Within r2SCAN+D3(BJ), Nb5S2 (I4/mmm) is found to have a density of electronic states g(E) within roughly 0.2 eV on either side of the Fermi level of 0.653 states/eV per atom, a second-order elastic constant C11 of 286.5 GPa, a second-order elastic constant C12 of 144.7 GPa, a second-order elastic constant C13 of 66.04 GPa, a second-order elastic constant C33 of 127.4 GPa and a second-order elastic constant C44 of -4.07 GPa. Fe3Cu (P63/mmc, hexagonal) was studied in PET-OMat-S (machine-learned potential), where its average volume per atom equals 10.4 Å3/atom. Within PET-OMat-S (machine-learned potential), CaCu2Sn2 (I4/mmm, tetragonal) (remark: without LO-TO splitting) is found to have an ω_max(Γ) of 181 cm-1. HfPd9Sn2 (P4/mmm, tetragonal) was studied in PBEsol, where its density of electronic states g(E) within roughly 0.4 eV on either side of the Fermi level equals 0.280 states/eV per atom, its Voigt–Reuss–Hill shear modulus equals 77.35 GPa, its VRH Young's modulus equals 203.8 GPa, its second-order elastic constant C11 equals 264.5 GPa, its second-order elastic constant C12 equals 149.8 GPa and its second-order elastic constant C13 equals 145.4 GPa.